r2SCAN+rVV10 gives the reaction GeH2C4H9* → GeH3* + CH2C(CH3)2(g) (β-hydride elimination; the group's β H atom goes to the Ge atom that bore the alkyl) at the two atoms of one dimer (Ge-GeH2C4H9 and Ge-H) on otherwise H-covered Si(001)-2×1, with its top layer of Ge (2.36 nm² cell) a Δμ$_{z}$ per cell at the TS relative to the surface before reaction (z along the outward normal) of 0.49 e Å, a Hirshfeld charge at the TS geometry of the Ge atom taking part in the reaction of 0.29 e, a Hirshfeld charge at the TS geometry of the H atom taking part in the reaction of -0.02 e and a μ$_{after}$ − μ$_{before}$ for the surface in this step (per cell, outward component, without any gaseous product) of -0.20 e Å.
r2SCAN+rVV10 gives the etch step (*O)SiF3 + HCl(g) → *OH + SiClF3(g) (HCl breaking the last Si-O back bond; once the site has reacted with 2 HF) on amorphous SiO$_{2}$ surface with 1.4 free OH/nm² (at the Si atom initially coordinated to three F at 1.56, 1.57 and 1.58 Å and one O at 1.59 Å, breaking the 1.59 Å bond, 1.45 nm² supercell) (remark: one patch of a glass that a learned potential made; one site of one small amorphous model; the surface is metastable, as it has a lower form) an outward dipole difference per cell, μ$_{final}$ − μ$_{initial}$, between the surfaces after and before the step, with any gaseous product desorbed of -0.02 e Å.
r2SCAN+rVV10 gives the etch step CF3I(g) → CF3 (on 1 Ge) + I (on 1 Ge) (CF3I breaking its C-I bond) on bare Ge(111), with adatoms and rest atoms (2×2) (1.66 nm² surface cell) a transition-state shift in the cell's outward dipole moment, referenced to the surface before the step of -0.62 e Å, a charge q on the reacting C at the TS geometry by Hirshfeld partitioning of 0.15 e, a charge q on the reacting I at the TS geometry by Hirshfeld partitioning of -0.01 e and a change in surface-normal dipole per cell with products adsorbed vs. the pre-reaction surface (outward positive) of -0.35 e Å.
r2SCAN+rVV10 gives the reaction N-ZrCl(NH2)2* + NH3 → N-Zr(NH2)3* + HCl (co-reactant's ligand exchange; following N-H* + ZrCl4 → N-ZrCl3* + HCl and then N-ZrCl3* + NH3 → N-ZrCl2(NH2)* + HCl and then N-ZrCl2(NH2)* + NH3 → N-ZrCl(NH2)2* + HCl; the grafted Zr is bonded to one N and three NH2 of the surface) on β-Si3N4(0001) with 6.0 NH2 and 6.0 NH per nm² (1.50 nm² cell) a μ$_{after}$ − μ$_{before}$ for the surface in this step (per cell, outward component, without any gaseous product) of 0.60 e Å.
r2SCAN+rVV10 predicts that the reaction GeH4(g) → GeH3* + H* (dissociative adsorption; GeH3 goes to the C atom and H to the Si atom) at two bonded surface atoms (bare Si and bare C) on otherwise H-passivated 4H-SiC (11-20) surface (1.07 nm² supercell) has a Δμ$_{z}$ per cell at the TS relative to the surface before reaction (z along the outward normal) of 0.25 e Å and a Δμ⊥ of the cell (outward), products adsorbed relative to the surface before the step of 0.01 e Å.
r2SCAN+rVV10 predicts that a neutral Sb atom on N's site in H-covered AlN(0001)-2×2 with N adatoms (1.00 nm² cell) (remark: includes a rearrangement of the surface) has a change in the cell's outward dipole (with Sb in an adatom's place, from the slab with Sb in the sixth atomic layer) of -0.35 e Å, a change in the cell's outward dipole (with Sb in the second atomic layer, from the slab with Sb in the sixth atomic layer) of -0.55 e Å and a change in the cell's outward dipole (with Sb in the fourth atomic layer, from the slab with Sb in the sixth atomic layer) of -0.02 e Å.
r2SCAN+rVV10 gives the etch step (*Si)3SiCl + HF(g) → (*Si)2SiClF + *SiH (HF breaking the Si-Si back bond) on Si(111) surface with each topmost Si atom bonded to one H atom (1.15 nm² surface cell) (remark: other bonds change too) a change in surface-normal dipole per cell with products adsorbed vs. the pre-reaction surface (outward positive) of -0.08 e Å.
r2SCAN+rVV10 gives the etch step CHF3(g) → CF2 (near the surface, with no covalent bond to it) + F (on 2 Ga) + H (on 1 O) (CHF3 breaking its C-F bond) on uncovered (010) surface of beta-phase Ga$_{2}$O$_{3}$ (1.37 nm² surface cell) (remark: other bonds change too; the surface is metastable, as it has a lower form) a transition-state shift in the cell's outward dipole moment, referenced to the surface before the step of 0.18 e Å.
r2SCAN+rVV10 gives the etch step *GaBr + HBr(g) → *GaBr-Br + H (on 1 As), where Br is shared with Ga (HBr splitting its H-Br bond; once the site has reacted with 1 HBr) on bare GaAs(110) (1.35 nm² cell) (remark: the molecule first splits at other atoms; the saddle covers only a later part of the step) a transition-state shift in the cell's outward dipole moment, referenced to the surface before the step of 0.00 e Å.
r2SCAN+rVV10 gives the etch step CHF3(g) → CHF2 (on 1 As) + F (on 1 Ga) (CHF3 breaking its C-F bond) on bare In0.5Ga0.5As(110) (1.46 nm² cell) (remark: the alloy is an ordered stand-in) a transition-state shift in the cell's outward dipole moment, referenced to the surface before the step of 0.03 e Å and a change in surface-normal dipole per cell with products adsorbed vs. the pre-reaction surface (outward positive) of -0.28 e Å.
r2SCAN+rVV10 gives a neutral Ga atom on Si's site in H-terminated Si(001)-(2×1) (2.36 nm² supercell) a change in the cell's outward dipole (with Ga in the top atomic layer, from the slab with Ga in the ninth atomic layer) of -0.33 e Å, a change in the cell's outward dipole (with Ga in the third atomic layer (between the dimer rows), from the slab with Ga in the ninth atomic layer) of -0.32 e Å, a change in the cell's outward dipole (with Ga in the third atomic layer (under a dimer row), from the slab with Ga in the ninth atomic layer) of -0.34 e Å, a change in the cell's outward dipole (with Ga in the fourth atomic layer (under a dimer row), from the slab with Ga in the ninth atomic layer) of -0.26 e Å, a change in the cell's outward dipole (with Ga in the sixth atomic layer, from the slab with Ga in the ninth atomic layer) of -0.15 e Å and a change in the cell's outward dipole (with Ga in the top atomic layer, without that site's H, from the slab with Ga in the ninth atomic layer) of 0.03 e Å.
r2SCAN+rVV10 gives the reaction In(CH3)3(g) → In(CH3)2* + CH3* (dissociative adsorption; In(CH3)2 goes to the P atom and CH3 to the Ga atom) at two bonded surface atoms (bare Ga and bare P) on clean (110)-oriented GaP surface (1.25 nm² supercell) a Δμ⊥ of the cell (outward), products adsorbed relative to the surface before the step of 0.42 e Å.
r2SCAN+rVV10 gives the etch step *NH + HCl(g) → Cl (on 1 Al) + *NH-H (HCl splitting its H-Cl bond) on AlN(10-10) with each surface Al terminated by one F and each surface N by one H (0.93 nm² surface cell) (remark: the product has a lower form) a change in surface-normal dipole per cell with products adsorbed vs. the pre-reaction surface (outward positive) of -0.10 e Å.
r2SCAN+rVV10 predicts that a neutral In atom on Si's site in −3.0% biaxially strained Si(001)-2×1 with H termination (2.22 nm² supercell) has a change in the cell's outward dipole (with In in the sixth atomic layer, from the slab with In in the ninth atomic layer) of 0.02 e Å and a change in the cell's outward dipole (with In in the top atomic layer, without that site's H, from the slab with In in the ninth atomic layer) of 0.14 e Å.
r2SCAN+rVV10 gives the etch step (*N)(*O)2Si(NH2) + HCl(g) → (*N)(*O)SiCl(NH2) + *OH (HCl breaking the Si-O back bond) on amorphous Si2N2O with 1.7 NH2, 3.4 OH and 3.4 NH per nm² (at the Si that starts bonded to O at 1.63, O at 1.64, N at 1.71 and N at 1.72 Å, whose 1.63 Å bond breaks, 1.18 nm² cell) (remark: one patch of a glass that a learned potential made; one site of one small amorphous model; the saddle covers only a later part of the step; the surface is metastable, as it has a lower form) a transition-state shift in the cell's outward dipole moment, referenced to the surface before the step of -0.28 e Å, a charge q on the reacting O at the TS geometry by Hirshfeld partitioning of -0.19 e, a charge q on the reacting Si at the TS geometry by Hirshfeld partitioning of 0.51 e, a charge q on the reacting Cl at the TS geometry by Hirshfeld partitioning of -0.18 e and a charge q on the reacting H at the TS geometry by Hirshfeld partitioning of 0.16 e.